Computed values

methylated a-SiO2 representing SiOCH, with surface densities of 2.8 nm⁻² for Si-CH3 and 1.4 nm⁻² for OH, reaction O-H* + Hf(NEtMe)4 → O-Hf(NEtMe)3* + HNEtMe (Hf(NEtMe)4 = tetrakis(ethylmethylamido)hafnium), 1.45 nm² supercell, gas pressure 10 Pa
functional: transition-state theory on HSE06-D3(BJ)//r2SCAN+rVV10
remark: r2SCAN+rVV10 missed its lab check on sticking probabilities; an upper limit; no saddle was found; one patch of a glass that a learned potential made; the slab may have a lower form
log10 of the reactive sticking probability at 250 °C: 0.0

isolated Co atom on unsupported graphene with a divacancy whose rim has 4 C sites occupied by N
functional: RPBE on r2SCAN+rVV10 geometries
remark: the same calculation in r2SCAN+rVV10 missed its lab check
E_sheet + E_free atom − E_sheet+atom at the most stable site: 6.65 eV
energy at the most stable site relative to an adatom on the pristine sheet: -6.51 eV